At the DFT-PBEsol level, Ag4Zn (C2/m, #12) shows a formation energy from the elements of -0.03 eV atom⁻¹.
At the hybrid DFT (HSE06) level, Ni incorporated on the B sublattice in BaBOF3 (P21/c, #14) (1/8 substitution) shows a lattice constant a of 4.727 Å, a b-axis lattice constant of 15.75 Å, a c of 4.450 Å, a ⟨d⟩ from the doped site to its 4 NNs of 1.800 Å and a ΔV/V (per-atom volumes) of 3.013 %.
According to hybrid DFT (HSE06), Na4AgI5 (R-3m) has an average volume per atom of 33.0 Å³ per atom.
According to MS-PBEl, a (001)-oriented film of Ca4Sn2N (thickness t ≈ 7 Å (ordered-cell indices), Mg substitution at the outermost Ca sites) has a DOS within ~0.2 eV of EF of 0.315 states/eV per atom.